DFT results

LDA gives trigonal HfAlTaN3 (No. 156) a crystal density of 11.85 g/cm³, a ⟨dNN⟩ of 2.104 Å, a unit-cell parameter a of 3.033 Å, a lattice constant c of 7.535 Å and an Al-site bond length averaged over the 6 nearest neighbours of 2.073 Å. GGA-PBE predicts that NaTaO3 (R-3) has an electron band mass of 2.07 m_e. Experimentally, NaNbO3 (Pbcm) has a band gap of 3.4 eV (approximate typical value). r²SCAN gives rhombohedral NaNbO3 (No. 160) a computed band gap Eg of 2.84 eV. GGA-PBEsol gives a sheet of GaBCO an electron band mass of 0.48 m_e. r²SCAN gives trigonal TaNb2C3 (No. 164) a DOS within ~0.2 eV of EF of 0.326 states/eV per atom. GGA-PBE predicts that rhombohedral ordered RuSi0.25Ge0.75 (No. 146) has a mean atomic volume of 14.3 Å³ per atom. BLYP predicts that LaAgO2 (P63/mmc) (at 10 GPa) has an εs of 10.3. PBE+D3(BJ) gives rhombohedral BiSb3SeTe5 (No. 160) (remark: doubtful: the gap is so narrow that the bands may be crossed or inverted) a computed minimum direct band gap of 0.093 eV. PBE+D3(BJ) predicts that monoclinic Al6P3As2Sb (No. 5) has a computed band gap Eg of 0.97 eV. GGA-PBEsol predicts that Na2ReMoO6 (R-3) (+3.6% shear strain between [1-100] and [0001]) has a DOS within ~0.2 eV of EF of 0.276 states/eV per atom. GGA-PBEsol gives InGa4P4Sb (R3m) (on the lattice of InGa4As4Sb) a ⟨dNN⟩ of 2.469 Å and a P-site bond length averaged over the 4 nearest neighbours of 2.506 Å. MACE-MPA-0 (machine-learned potential) gives rhombohedral Co3PdSi4 (No. 146) a lowest zone-centre optic mode frequency (negative when imaginary) of 122.7 cm^-1.